Within r2SCAN, Fe2CoPdNi4 (space group P4/mmm) (remark: without LO-TO splitting) is found to have a highest phonon wavenumber at q = 0 (without LO–TO splitting) of 270 cm-1.
Ti4NbMoNi2 (space group P4/mmm) was studied in SevenNet-l3i5 (machine-learned potential) (remark: without LO-TO splitting), where its highest phonon wavenumber at q = 0 (without LO–TO splitting) equals 220 cm-1.
Within MACE-MPA-0 (machine-learned potential), Ti2RuNiAs2 (space group I-42d) (remark: without LO-TO splitting) is found to have a highest phonon wavenumber at q = 0 (without LO–TO splitting) of 264 cm-1.
ordered Ca2NCl0.5I0.5 (space group R-3m) was studied in PET-OMat-S+D3(BJ) (machine-learned potential) (remark: without LO-TO splitting), where its highest phonon wavenumber at q = 0 (without LO–TO splitting) equals 489 cm-1.
Within PET-OMat-S (machine-learned potential), La2Cr2C3 (space group C2/m) (remark: without LO-TO splitting) is found to have a highest phonon wavenumber at q = 0 (without LO–TO splitting) of 709 cm-1.
Within MACE-MPA-0 (machine-learned potential), Lu3AlO (space group Pm-3m) (remark: without LO-TO splitting) is found to have a highest phonon wavenumber at q = 0 (without LO–TO splitting) of 290 cm-1.
Within HSE06, NbAg2 (space group P6/mmm) (remark: without LO-TO splitting) is found to have a highest phonon wavenumber at q = 0 (without LO–TO splitting) of 191 cm-1.
MnIr2Ga4 (space group R-3m) was studied in PBEsol (remark: without LO-TO splitting), where its highest phonon wavenumber at q = 0 (without LO–TO splitting) equals 248 cm-1.